r2SCAN+rVV10+SOC run on C₄H₁₂F₄O₂S₂Pb₂ (P1̄, No. 2), at 4.5 GPa finished: mean electron effective mass = 1.95 m_e
MGGAC run on GaAl2As3 (P3m1), +3.6% biaxial strain in the (0001) plane finished: mean electron effective mass = 0.20 m_e
HSE run on Li2RaTiSe4 (I-42m) finished: mean electron effective mass = 4.23 m_e
rev-vdW-DF2 run on MoWO6 (P4mm), -2.4% uniaxial strain along [110] (remark: doubtful: the gap is so narrow that the bands may be inverted) finished: mean electron effective mass = 0.36 m_e
GGA-PBEsol run on AlGa₄P₅ (I4̄m2, No. 119) (remark: doubtful) finished: mean electron effective mass = 0.34 m_e
r²SCAN run on AuPF₆ (F4̄3m, No. 216) finished: mean electron effective mass = 0.61 m_e
LAK run on Al₇As₄Sb₃ (R3, No. 146), +0.8% uniaxial strain along [0001] finished: mean electron effective mass = 0.35 m_e
r2SCAN+D3(BJ) run on C25H23NSe (C2) (remark: doubtful) finished: mean electron effective mass = 2.64 m_e